formula  system  functional  remark  0 K thermochemical threshold energy [eV]
gas-phase ion-pair formation e⁻ + InMe(OH2) → In(OH2)⁺ + CH3⁻ + e⁻  -  PBE0-D3(BJ)//ωB97X-D3(BJ)  not checked against measurements  7.38
the gas-phase dissociative electron attachment e⁻ + AlF → Al⁻ + F  -  r2SCAN-D4//ωB97X-D3(BJ)  not checked against measurements  6.24
gas-phase electron-impact dissociative ionization e + PH2I → PH2⁺ + I + 2e  -  ωB97M-V//ωB97X-D3(BJ)  not checked against measurements  11.78
EI fragmentation Rh(CO)2 + e⁻ → [CO]⁺ + Rh(CO) + 2e⁻ (gas phase)  -  B2GP-PLYP-D3(BJ)//ωB97X-D3(BJ)  not checked against measurements  15.64
gas-phase dissociative electron attachment e⁻ + Zr(NEtMe)3 → Zr(NEtMe)2 + NEtMe⁻  -  ωB97M-V//ωB97X-D3(BJ)  not checked against measurements; a ground state's spin is unsure; spin-contaminated  3.23
gas-phase ion-pair formation e⁻ + NMe2Pr → (CH3)2NCH2CH2⁺ (rearranged) + CH3⁻ + e⁻  parent molecule: N,N-dimethylpropylamine  CCSD(T)//ωB97X-D3(BJ)  not checked against measurements  8.39
reaction ScS(g) + e⁻ → Sc⁺(g) + S⁻(g) + e⁻  -  PBE0-D3(BJ)//ωB97X-D3(BJ)  not checked against measurements  9.26
gas-phase dissociative electron attachment e⁻ + iBu → Me2C=CH2 + H⁻  parent molecule: isobutyl radical  ωB97M-V//ωB97X-D3(BJ)  not checked against measurements  0.49
the gas-phase ion-pair formation e⁻ + HfCl4(SMe2) → HfCl4⁻ + Me2S⁺ + e⁻  -  PBE0-D3(BJ)//ωB97X-D3(BJ)  not checked against measurements  8.12
gas-phase EI fragmentation pathway TaOF2 + e⁻ → TaOF + F⁺ + 2e⁻  -  B2GP-PLYP-D3(BJ)//ωB97X-D3(BJ)  not checked against measurements  24.11
gas-phase dissociative electron attachment e⁻ + BH2(NEt2) → BH2 + NEt2⁻  -  ωB97M-V//ωB97X-D3(BJ)  not checked against measurements  4.97
EI fragmentation La(NH2)2 + e⁻ → [NH2]⁺ + La(NH2) + 2e⁻ (gas phase)  -  ωB97M-V//ωB97X-D3(BJ)  not checked against measurements  14.90
gas-phase dissociative ionization e⁻ + BMe2Et → BMe2 + C2H5⁺ + 2 e⁻  -  r2SCAN-D4//ωB97X-D3(BJ)  not checked against measurements  12.17
Cl atom elimination from ZnHCl upon gas-phase electron capture to leave the ZnH⁻ anion  -  B2GP-PLYP-D3(BJ)//ωB97X-D3(BJ)  not checked against measurements  3.85
the gas-phase ion-pair formation e⁻ + PtCl(CO) → Pt(CO)⁺ + Cl⁻ + e⁻  -  ωB97M-V//ωB97X-D3(BJ)  not checked against measurements  8.61
O atom elimination from RuOF2 upon gas-phase electron capture to leave the RuF2⁻ anion  -  B2GP-PLYP-D3(BJ)//ωB97X-D3(BJ)  not checked against measurements  2.44